First-principles data

Task: estimate the r2SCAN+rVV10 result for monoclinic In₂BF₅ in Cm.
Answer: me* along a 0.051 mₑ, electron effective mass along the b axis 1.3 mₑ and electron effective mass perpendicular to the ab plane 47 mₑ

Q: What does r2SCAN give for orthorhombic Sm₃NS₃ in Pnma?
A: The electron effective mass along the b axis is 0.30 mₑ, the electron effective mass along the c axis is 0.86 mₑ and the me* along a is 1.1 mₑ.